Calculated properties

Y2BiSbO8 in Cmmm / r²SCAN / Debye temperature derived from elastic moduli: 467.9 K
Ir3Ni2 in C2/m / PBEsol / Debye temperature derived from elastic moduli: 428.7 K
MnAlSi in Pnma / PBEsol / Debye temperature derived from elastic moduli: 765.1 K
TlMgZnBO3Br2 in R3 / PBEsol / Debye temperature derived from elastic moduli: 203.1 K
FrCs3Br4 in Cmmm / PBEsol / Debye temperature derived from elastic moduli: 107.0 K
In2Ga4AlN7 in Imm2 / GFN1-xTB (tight binding) / Debye temperature derived from elastic moduli: 392.3 K
Ga2AlPAs2 in Imm2 / PET-OMAD-S (machine-learned potential) / Debye temperature derived from elastic moduli: 349.2 K
KNaZn3O4 in Cm / PBEsol / Debye temperature derived from elastic moduli: 363.9 K
CaCu2 in Imma / r²SCAN / Debye temperature derived from elastic moduli: 297.0 K
Sr2H3Br in P-3m1 / BLYP / Debye temperature derived from elastic moduli: 266.8 K
Bi4O4TeS in Cmmm / MACE-MPA-0 (machine-learned potential) / Debye temperature derived from elastic moduli: 188.6 K
Ba2Ag2Al in Immm / PBEsol / Debye temperature derived from elastic moduli: 170.9 K
LaAuGe2 in R-3m / HSE12s / Debye temperature derived from elastic moduli: 214.3 K
Ti5Al2 in C2/m / PBEsol / Debye temperature derived from elastic moduli: 498.0 K
Sn2PbSi in C2 / PBEsol / Debye temperature derived from elastic moduli: 196.8 K
La2IrTe in R-3m / HSE06 / Debye temperature derived from elastic moduli: 205.9 K
CaMgSe2 in P4/mmm / PET-MAD-S 1.6 (machine-learned potential) / Debye temperature derived from elastic moduli: 356.6 K
CuAlTe2 in R-3m / PBEsol / Debye temperature derived from elastic moduli: 260.9 K [expt.: CuAlTe2 (chalcopyrite, I-42d): Debye temperature 303 K]
AgNi3AuSn in R3m / PET-OMat-S (machine-learned potential) / Debye temperature derived from elastic moduli: 205.2 K
PtCuGa2 in I-4m2 / PBEsol / Debye temperature derived from elastic moduli: 236.4 K
SrNi2Al in R-3m / HSE06 / Debye temperature derived from elastic moduli: 295.2 K
KNa4CuO2Se in P4/mmm / N12 / Debye temperature derived from elastic moduli: 310.1 K
ordered NaTlSe2.5S0.5 in Cm / PET-MAD-S 1.6 (machine-learned potential) (remark: doubtful: it relaxed to a cell whose proportions differ from the given one's by over 8%) / Debye temperature derived from elastic moduli: 148.8 K
LiAgTaNbO6 in R3 / LDA / Debye temperature derived from elastic moduli: 450.4 K